Computed values

compound; space group; theory; bulk modulus B_0 [GPa]
K4H4TeS3; #1; PBEsol; 17
RuPdSi; #216; PET-OMat-S (machine-learned potential); 185
Ir2PdZn4; I4/mmm; PBEsol; 175
CaScSe2; #123; r2SCAN; 67